rhombohedral RbCl in R3m, No. 160, cesium on the rubidium site (CsRb) (site 1 of 2), 1/14 substitution
functional: GGA-PBEsol
energy of substitution: -0.02 eV

tetragonal SnSc8Sb5 in I-4, No. 82, lead on the antimony site (PbSb) (site 1 of 2), 1/10 substitution
functional: GGA-PBEsol
electronic DOS in a window of about ±0.4 eV centered on the Fermi energy: 0.896 states/eV per atom

Nb8Ir in I4/mmm, (100) surface, 4.8 Å film
functional: r2SCAN+SOC
electronic DOS in a window of about ±0.2 eV centered on the Fermi energy: 1.010 states/eV per atom

monoclinic Sc5SiSe3S in Cm, No. 8
functional: PET-MAD-S 1.6 (machine-learned potential)
incompressibility: 82 GPa